DFT results

Calculations on CaAgP [No. 189] with PBEsol, quasi-harmonic to first order yield a DFT-PBEsol average linear TEC in the range 300–1000 K of 17.7 ppm/K, a PBEsol coefficient of linear thermal expansion (CLTE) at 300 K, averaged over the three axes of 17.0 ppm/K and an average Grüneisen parameter at 300 K (PBEsol) of 1.93.